Calculated properties

MnTiYSi2 in I-4m2 by r2SCAN => site moments (Y) -0.10 μB, site moments (Ti) -0.72 μB, site moments (Mn) 3.00 μB, site moments (Si) -0.04 μB